{"formula": "Fe2Si", "sg": "P-3m1", "case": "Ru substituting for Fe (next to 8 Fe), 1 in 24", "xc": "PBEsol+DMFT", "highest long-lived on-site d-electron moment in the paramagnetic (PM) phase [μ_B]": 2.340, "largest instantaneous d-shell moment m_inst [μ_B]": 2.603}
{"formula": "NiGa₂Al", "sg": "#11", "case": "neutral Al antisite on the Ni site (AlNi), relative to the pure elements, supercell of 24 atoms", "xc": "PET-OMat-S (machine-learned potential)", "formation enthalpy [eV]": 1.89}
{"formula": "NbAu₄", "case": "slab model of the (0001) surface, approximately 12 Å thick, {111} in cubic notation, with silver replacing the outermost gold", "xc": "PBEsol+SOC", "density of electronic states g(E) within roughly 0.2 eV on either side of the Fermi level [states/eV per atom]": 0.507}
{"formula": "ScCu₄Sn", "sg": "#216", "case": "Zn replacing Cu (ZnCu), substituted fraction x = 1/16", "xc": "r2SCAN", "density of electronic states g(E) within roughly 0.4 eV on either side of the Fermi level [states/eV per atom]": 0.577}
{"formula": "Nb₃S₄", "sg": "#176", "case": "Br replacing S (BrS) (6-fold site), substituted fraction x = 1/16", "xc": "rSCAN", "density of electronic states g(E) within roughly 0.4 eV on either side of the Fermi level [states/eV per atom]": 0.400}
{"formula": "ordered HfS₀.₂₅Se₁.₅Te₀.₂₅", "sg": "#8", "case": "two-dimensional crystal, 1 ML", "xc": "HSE06+D3", "EA [eV]": 4.77}
{"formula": "Fe₃ZnC", "sg": "#221", "xc": "PBEsol", "density of electronic states g(E) within roughly 0.4 eV on either side of the Fermi level [states/eV per atom]": 0.841, "DOS spin polarization near EF [%]": -46.62, "maximum site-projected spin moment [μ_B]": 1.358}
{"formula": "Cu2MnGaSe4", "sg": "I-42m", "case": "Ge substituting for Ga, 1 in 4", "xc": "PBEsol", "lattice parameter a [Å]": 5.576, "unit cell dimension c [Å]": 11.00, "average distance from the dopant site to its 4 nearest neighbors [Å]": 2.432, "ΔV_atom/V_atom [%]": 0.413}
{"formula": "BaCa₃Pd", "sg": "#194", "case": "(10-10)-oriented surface, d_slab = 21.1 Å", "xc": "PBEsol", "remark": "doubtful", "density of electronic states g(E) within roughly 0.2 eV on either side of the Fermi level [states/eV per atom]": 0.982}
{"formula": "ordered Ba₀.₅Ca₀.₅IrO₄", "sg": "#5", "xc": "MACE-MPA-0 (machine-learned potential)", "average volume per atom [Å^3/atom]": 16.1}
{"formula": "La₂SnO₅", "sg": "#55", "case": "(100)-oriented surface, d_slab = 9.8 Å", "xc": "r2SCAN", "E_vac − E_VBM [eV]": 5.96}
{"formula": "HfVMn₄", "sg": "#216", "case": "Ta replacing Hf (Ta(Hf)), substituted fraction x = 1/4", "xc": "TM", "remark": "doubtful: it includes the strain energy of another functional's geometry", "substitution energy E_sub [eV]": 0.11}
{"formula": "brownmillerite-type Ca₂Al₂O₅", "case": "Sb replacing Ca (SbCa), substituted fraction x = 1/8", "xc": "PBEsol", "substitution energy E_sub [eV]": 6.58}
{"formula": "ordered In₀.₂Ga₀.₈P₀.₈Sb₀.₂", "sg": "#44", "case": "(100)-oriented surface, d_slab = 6.0 Å", "xc": "r2SCAN", "E_vac − E_VBM [eV]": 5.42}
{"formula": "Hf4Ir3Cu", "sg": "Pmm2", "case": "Mn substituting for Cu, 1 in 4", "xc": "PBEsol", "density of electronic states g(E) within roughly 0.4 eV on either side of the Fermi level [states/eV per atom]": 0.659}
{"formula": "HfTa2Pt2S10", "sg": "P-1", "case": "neutral Hf interstitial, 30-atom cell, from the pure elements", "xc": "rVV10", "formation enthalpy [eV]": -2.35}
{"formula": "Sr₄Ag", "sg": "#43", "xc": "r2SCAN", "average volume per atom [Å^3/atom]": 49.6}
{"formula": "VMoTaO6", "sg": "P-421m", "case": "(101) surface, 8.3 Å film", "xc": "WC", "calculated smallest direct gap [eV]": 0.226}
{"formula": "Cs₂Ni₃S₄", "sg": "#69", "case": "neutral S antisite on the Ni site (SNi) (site 2 of 2), 36-atom supercell", "xc": "HSE06", "average displacement of first-nearest-neighbor atoms away from the defect site [Å]": 0.208, "maximum host-atom displacement [Å]": 0.240}
{"formula": "Hf₂TiVO₈", "sg": "#44", "xc": "SevenNet-0 (machine-learned potential)", "highest zone-center phonon frequency of the computed cell [1/cm]": 747.5}
{"formula": "CrPd14Te", "sg": "P4/mmm", "case": "neutral Te-on-Pd antisite (site 1 of 5), 32-atom cell, from the pure elements", "xc": "HSE06", "remark": "doubtful: it includes the strain energy of another functional's geometry", "formation enthalpy [eV]": -1.50}
{"formula": "BaTi₂HfO₆", "sg": "#31", "case": "Rb replacing Ba (RbBa), substituted fraction x = 1/4", "xc": "HLE16", "total spin moment per cell [μ_B]": 6.999, "maximum site-projected spin moment [μ_B]": 1.009}
{"formula": "In3Ga2As2PSb2", "sg": "C2", "xc": "PBEsol", "remark": "doubtful: it relaxed to a cell whose proportions differ from the given one's by over 8%", "average volume per atom [Å^3/atom]": 27.8}
{"formula": "TiTaAl₄", "sg": "#63", "case": "neutral interstitial H (Hᵢ), relative to the pure elements, supercell of 36 atoms", "xc": "r2SCAN", "formation enthalpy [eV]": 0.55}